Simulation summary

* Ba2Mn3As2O2 (space group I-4m2): r2SCAN net magnetic moment μ 0.50 Bohr magnetons per atom